{"compound": "trigonal TlBe2F5", "space_group": "P321, no. 150", "method": "r²SCAN", "E_f [eV atom⁻¹]": -3.13}